compound, system, functional, closest H···H contact between the adsorbed molecule and the inhibitor layer [Å], z-position of the precursor Hf relative to the top heavy atom of the undisturbed layer [Å], Bader net charge of the adsorbate [e]
clean Ru(0001), "(cyclopentadienyl)trimethoxohafnium adsorbed on a full inhibitor layer of acetylacetone (enol) (bound by Hacac → C5H7O2* + ½ H2; 2.5 per nm²), 1.57 nm² supercell", r²SCAN+rVV10, 2.02, 0.2, -0.01